Computed values

formula  case  functional  remark  result
gaseous WMe⁺  quintet, cation of: methyltungsten  ωB97X-D3(BJ)  -  Hirshfeld charge on the W atom 0.88 e; Hirshfeld charge on the methyl ligand 0.12 e; Hirshfeld spin population on the W atom 3.90; Hirshfeld spin population on the methyl ligand 0.10
gaseous WMe  name: methyltungsten  ωB97X-D3(BJ)  -  Hirshfeld charge on the W atom 0.18 e; Hirshfeld charge on the methyl ligand -0.19 e; Hirshfeld spin population on the W atom 4.86; Hirshfeld spin population on the methyl ligand 0.14
gaseous W(CO)5(N2)  name: pentacarbonyl(dinitrogen)tungsten  ωB97X-D3(BJ)  -  Hirshfeld charge on the W atom 0.03 e; least positive Hirshfeld charge on one carbonyl ligand -0.06 e; most positive Hirshfeld charge on one carbonyl ligand -0.01 e; Hirshfeld charge on the dinitrogen ligand 0.06 e
gaseous WF2(OH)⁺  singlet, cation of: difluoro(hydroxo)tungsten  ωB97X-D3(BJ)  a ground state's spin is unsure  Hirshfeld charge on the W atom 1.04 e; Hirshfeld charge on each F atom -0.08 e; Hirshfeld charge on the hydroxo ligand 0.11 e
gaseous W(CF3)F5⁺  doublet, rearranged, cation of: pentafluoro(trifluoromethyl)tungsten  ωB97X-D3(BJ)  -  Hirshfeld charge on the W atom 1.08 e; Hirshfeld spin population on the W atom 0.78
gaseous WF(NH2)⁻  quartet, anion of: amidofluorotungsten  ωB97X-D3(BJ)  -  Hirshfeld charge on the W atom -0.33 e; Hirshfeld charge on the F atom -0.37 e; Hirshfeld charge on the amido ligand -0.30 e; Hirshfeld spin population on the W atom 2.88; Hirshfeld spin population on the F atom 0.06; Hirshfeld spin population on the amido ligand 0.07
gaseous WBr2  name: tungsten dibromide  ωB97X-D3(BJ)  -  Hirshfeld charge on the W atom 0.33 e; Hirshfeld charge on each Br atom -0.16 e; Hirshfeld spin population on the W atom 3.74; Hirshfeld spin population on each Br atom 0.13
gaseous WO2(NEtMe)2⁺  doublet, cation of: bis(ethylmethylamido)dioxotungsten  ωB97X-D3(BJ)  -  Hirshfeld charge on the W atom 0.84 e; Hirshfeld charge on each O atom -0.31 e; least positive Hirshfeld charge on one ethylmethylamido ligand 0.24 e; most positive Hirshfeld charge on one ethylmethylamido ligand 0.54 e; Hirshfeld spin population on the W atom -0.07; Hirshfeld spin population on each O atom 0.02